Relaxed structures from a DFT study of these cases:
- the reaction La(OH)2* + F* + H2O(g) → La(OH)3* + HF(g) at a top La atom (originally bonded to 9 F) on LaF3(0001)
- the reaction La(OH)3* → La vacancy + La(OH)3(g) at a top La atom (originally bonded to 9 F) on LaF3(0001)
- the reaction La* + 3 F* → La vacancy + LaF3(g) at a top La atom (originally bonded to 9 F) on LaF3(0001)
- the reaction La* + 3 F* + 3 H2O(g) → La vacancy + La(OH)3(g) + 3 HF(g) at a top La atom (originally bonded to 9 F) on LaF3(0001)
- the etch reaction LaF3(s) + 3 H2O(g) → La(OH)3(g) + 3 HF(g) of bulk LaF3 (P-3c1)
- a top La atom (originally bonded to 9 F) carrying 2 OH (the surface has 2 F fewer) on LaF3(0001)
- a top La atom (originally bonded to 9 F) carrying 3 OH (the surface has 3 F fewer) on LaF3(0001)

They can include metastable forms and reference structures, such as a clean host or a free molecule. Learned potentials proposed many of the starting structures, and made any amorphous part.

A slab (F78H3La27O3), relaxed in r2SCAN+rVV10 with the first 24 atoms held:
111
Lattice="12.3864 0 0 6.1932 10.727 0 0 0 30" pbc="T T F"
F 9.851 0.834 6.003
F 6.738 0.966 6.004
F 1.99 1.778 6.003
F 3.66 4.408 6.004
F 12.938 4.535 6
F 8.18 5.353 6.004
F 9.845 7.982 6
F 6.738 8.114 6.003
F 14.376 8.937 6
F 10.323 3.577 6.57
F 16.513 7.152 6.57
F 10.322 10.725 6.57
F 0 0 7.025
F 6.193 3.575 7.03
F 12.386 7.151 7.018
La 8.314 2.275 7.205
La 4.007 2.389 7.205
La 12.455 2.486 7.204
La 14.505 5.848 7.205
La 10.198 5.968 7.205
La 6.259 6.062 7.205
La 8.312 9.424 7.204
La 16.392 9.543 7.204
La 12.455 9.638 7.205
F 8.266 0 8.001
F 2.059 3.568 7.998
F 8.255 7.159 8.002
F 2.271 0.892 8.42
F 5.84 1.179 8.412
F 10.48 1.528 8.422
F 8.452 4.467 8.406
F 12.022 4.731 8.424
F 4.291 5.079 8.405
F 14.658 8.046 8.423
F 5.827 8.314 8.414
F 10.475 8.672 8.426
F 8.156 2.115 9.611
F 12.668 2.371 9.628
F 3.939 2.609 9.607
F 14.349 5.653 9.591
F 6.477 6.003 9.599
F 10.119 6.191 9.594
F 8.101 9.309 9.617
F 12.694 9.599 9.595
F 16.391 9.787 9.62
F 10.32 3.596 10.435
F 16.496 7.136 10.411
F 10.346 10.722 10.422
F 12.39 7.152 10.636
F 6.19 3.576 10.686
La 6.213 1.159 10.83
La 12.401 4.732 10.846
La 4.084 4.768 10.819
La 8.278 4.802 10.819
La 6.172 8.295 10.84
La 10.288 8.346 10.844
La 14.474 8.376 10.84
F 0 -0.001 10.95
La 2.117 1.199 10.852
La 10.289 1.233 10.856
F 14.434 3.55 11.305
F 8.247 7.184 11.259
F 14.476 10.724 11.285
F 10.524 5.819 12.043
F 14.485 6.204 12.033
F 12.156 9.441 12.045
F 4.293 2.169 12.072
F 12.082 2.431 12.105
F 8.352 2.643 12.082
F 5.919 5.928 12.057
F 16.614 9.231 12.083
F 8.476 9.774 12.079
F 6.657 0.977 13.208
F 3.74 4.493 13.195
F 8.218 5.322 13.163
F 10.145 0.882 13.299
F 1.887 1.438 13.334
F 12.625 4.785 13.319
F 10.205 8.119 13.339
F 6.534 8.355 13.29
F 14.31 8.551 13.325
F 4.196 0.095 13.695
F 10.214 3.574 13.704
F 4.179 7.059 13.68
F 6.215 3.587 14.032
La 10.262 5.847 14.445
La 14.563 5.963 14.428
La 12.325 9.636 14.444
La 8.269 2.289 14.503
La 4.053 2.431 14.491
La 12.22 2.464 14.5
La 6.258 6.018 14.463
La 16.516 9.327 14.48
La 8.426 9.646 14.471
F 12.377 7.154 14.767
F 18.549 10.705 14.77
F 14.299 3.616 15.081
F 8.337 7.247 15.13
F 14.516 10.579 15.129
F 8.344 4.482 15.554
O 5.964 1.287 15.671
F 10.301 1.82 15.741
F 11.661 4.479 15.747
O 4.327 4.951 15.653
F 5.643 7.985 15.735
O 2.584 0.916 15.828
F 15.061 7.837 15.754
F 10.44 9.145 15.777
H 5.93 1.193 16.629
H 4.281 5.121 16.6
H 2.838 0.723 16.735

A slab (F78H3La27O3), relaxed in r2SCAN+rVV10 with the first 24 atoms held:
111
Lattice="12.3864 0 0 6.1932 10.727 0 0 0 30" pbc="T T F"
F 9.851 0.834 6.003
F 6.738 0.966 6.004
F 1.99 1.778 6.003
F 3.66 4.408 6.004
F 12.938 4.535 6
F 8.18 5.353 6.004
F 9.845 7.982 6
F 6.738 8.114 6.003
F 14.376 8.937 6
F 10.323 3.577 6.57
F 16.513 7.152 6.57
F 10.322 10.725 6.57
F 0 0 7.025
F 6.193 3.575 7.03
F 12.386 7.151 7.018
La 8.314 2.275 7.205
La 4.007 2.389 7.205
La 12.455 2.486 7.204
La 14.505 5.848 7.205
La 10.198 5.968 7.205
La 6.259 6.062 7.205
La 8.312 9.424 7.204
La 16.392 9.543 7.204
La 12.455 9.638 7.205
F 8.266 0 8
F 2.059 3.568 7.998
F 8.255 7.159 8.001
F 2.271 0.892 8.42
F 5.841 1.18 8.411
F 10.481 1.527 8.422
F 8.45 4.467 8.405
F 12.023 4.732 8.424
F 4.292 5.078 8.405
F 14.657 8.045 8.423
F 5.826 8.315 8.415
F 10.476 8.671 8.426
F 8.159 2.114 9.611
F 12.669 2.372 9.628
F 3.937 2.607 9.608
F 14.353 5.651 9.591
F 6.476 6.004 9.599
F 10.116 6.19 9.594
F 8.101 9.308 9.616
F 12.694 9.602 9.594
F 16.388 9.787 9.62
F 10.32 3.597 10.44
F 16.495 7.137 10.415
F 10.346 10.721 10.424
F 12.39 7.152 10.626
F 6.19 3.575 10.682
La 6.213 1.159 10.83
La 12.404 4.733 10.847
La 4.083 4.768 10.82
La 8.276 4.802 10.82
La 6.173 8.295 10.841
La 10.288 8.344 10.844
La 14.473 8.378 10.841
F 0 -0.001 10.945
La 2.116 1.198 10.852
La 10.289 1.233 10.857
F 14.434 3.55 11.306
F 8.248 7.183 11.26
F 14.475 10.725 11.287
F 10.531 5.823 12.044
F 14.482 6.203 12.032
F 12.159 9.437 12.044
F 4.295 2.171 12.073
F 12.083 2.427 12.105
F 8.35 2.644 12.082
F 5.92 5.925 12.057
F 16.617 9.233 12.085
F 8.475 9.773 12.079
F 6.656 0.978 13.208
F 3.737 4.492 13.194
F 8.221 5.322 13.163
F 10.143 0.883 13.3
F 1.889 1.437 13.334
F 12.63 4.782 13.317
F 10.204 8.12 13.339
F 6.537 8.351 13.29
F 14.312 8.55 13.324
F 4.199 0.094 13.695
F 10.215 3.576 13.706
F 4.178 7.057 13.681
F 6.216 3.587 14.029
La 10.263 5.849 14.446
La 14.561 5.962 14.429
La 12.326 9.635 14.445
La 8.27 2.29 14.503
La 4.055 2.431 14.493
La 12.221 2.465 14.501
La 6.259 6.017 14.464
La 16.517 9.326 14.48
La 8.427 9.646 14.471
F 12.377 7.152 14.765
F 18.549 10.704 14.769
F 14.301 3.614 15.084
F 8.338 7.247 15.133
F 14.516 10.58 15.13
F 8.338 4.484 15.557
O 5.965 1.289 15.672
F 10.303 1.826 15.741
F 11.665 4.483 15.745
O 4.33 4.945 15.652
F 5.641 7.985 15.735
O 2.586 0.913 15.828
F 15.057 7.836 15.753
F 10.443 9.143 15.776
H 5.935 1.194 16.629
H 4.284 5.107 16.6
H 2.839 0.721 16.737

A slab (F78H3La27O3), relaxed in r2SCAN+rVV10 with the first 24 atoms held:
111
Lattice="12.3864 0 0 6.1932 10.727 0 0 0 30" pbc="T T F"
F 9.851 0.834 6.003
F 6.738 0.966 6.004
F 1.99 1.778 6.003
F 3.66 4.408 6.004
F 12.938 4.535 6
F 8.18 5.353 6.004
F 9.845 7.982 6
F 6.738 8.114 6.003
F 14.376 8.937 6
F 10.323 3.577 6.57
F 16.513 7.152 6.57
F 10.322 10.725 6.57
F 0 0 7.025
F 6.193 3.575 7.03
F 12.386 7.151 7.018
La 8.314 2.275 7.205
La 4.007 2.389 7.205
La 12.455 2.486 7.204
La 14.505 5.848 7.205
La 10.198 5.968 7.205
La 6.259 6.062 7.205
La 8.312 9.424 7.204
La 16.392 9.543 7.204
La 12.455 9.638 7.205
F 8.266 0 8
F 2.059 3.568 7.997
F 8.255 7.16 8.001
F 2.275 0.89 8.419
F 5.84 1.18 8.41
F 10.478 1.525 8.42
F 8.447 4.468 8.404
F 12.024 4.734 8.425
F 4.293 5.077 8.41
F 14.657 8.045 8.424
F 5.826 8.314 8.418
F 10.475 8.671 8.425
F 8.157 2.114 9.609
F 12.667 2.367 9.618
F 3.94 2.605 9.607
F 14.356 5.653 9.592
F 6.477 6.007 9.601
F 10.112 6.187 9.597
F 8.103 9.31 9.622
F 12.695 9.606 9.595
F 16.386 9.783 9.621
F 10.314 3.6 10.434
F 16.495 7.132 10.423
F 10.346 10.718 10.432
F 12.39 7.152 10.611
F 6.188 3.576 10.676
La 6.214 1.158 10.827
La 10.284 1.232 10.849
La 12.405 4.734 10.843
La 4.081 4.763 10.825
La 8.273 4.8 10.818
La 6.172 8.294 10.844
La 10.286 8.342 10.843
La 14.471 8.373 10.842
La 2.114 1.194 10.851
F 18.576 10.726 10.943
F 14.433 3.547 11.289
F 8.245 7.182 11.26
F 14.476 10.722 11.29
F 14.47 6.196 12.038
F 12.162 9.423 12.046
F 4.296 2.171 12.072
F 12.07 2.439 12.078
F 8.342 2.635 12.08
F 10.555 5.827 12.054
F 5.914 5.918 12.062
F 16.62 9.231 12.086
F 8.464 9.78 12.094
F 6.652 0.97 13.202
F 3.695 4.465 13.214
F 8.221 5.338 13.154
F 10.178 0.888 13.301
F 1.88 1.473 13.323
F 12.662 4.733 13.333
F 10.178 8.118 13.324
F 6.532 8.368 13.303
F 14.324 8.555 13.321
F 4.2 0.081 13.694
F 10.182 3.596 13.69
F 4.181 7.048 13.682
F 6.198 3.581 14.002
La 14.567 5.948 14.442
La 12.343 9.626 14.441
La 8.251 2.293 14.505
La 4.055 2.41 14.489
La 12.179 2.477 14.468
La 10.247 5.866 14.451
La 6.264 6.012 14.471
La 16.533 9.321 14.478
La 8.441 9.641 14.49
F 12.381 7.136 14.732
F 6.202 10.721 14.825
F 8.331 7.254 15.144
F 14.53 10.58 15.114
O 14.282 3.564 15.294
F 8.288 4.496 15.544
O 5.974 1.28 15.659
F 10.273 1.84 15.739
O 4.37 4.965 15.68
F 5.637 7.98 15.743
F 10.466 9.085 15.744
F 2.711 0.842 15.783
F 11.59 4.488 15.762
F 15.058 7.839 15.75
H 14.311 3.529 16.257
H 5.89 1.173 16.612
H 4.358 5.168 16.621
